DFT results

formula, case, method, remark, segregation energy from an interstitial site in bulk Ru (negative if bound) (most stable site) [eV]
B-doped (10-11)[1-210] symmetric tilt GB in hcp Ru, one segregated atom for every 0.66 nm² of boundary, RPBE, the same calculation in r2SCAN missed its lab check, -0.46